Computed values

B5AlN4As2 (R3, #146), keeping the B5AlN4P2 lattice by HSE06 => computed band gap 2.79 eV